Simulation summary

Calculations on the (001) surface of galena (PbS) [Fm-3m] (5.9 Å film) with LAK yield an ionization potential (IP) of 4.5 eV. Experiment gives PbS (Fm-3m) an ionisation energy of 5 eV (photoemission threshold).

Calculations on the (0001) facet of β-Ge$_3$N$_4$ (film 7.7 angstroms in thickness) with PW91 yield an ionization potential (IP) of 6.0 eV.

With r2SCAN, we obtain for a two-dimensional crystal of PbZnO$_2$ [P4mm] (3 monolayers) (remark: doubtful) an ionization potential (IP) of 4.3 eV.

With PBE, we obtain for the (11-20) facet of SnGe$_3$ [P3m1] (4.2 Å layer with hydrogen surface passivation) an ionization potential (IP) of 5.3 eV.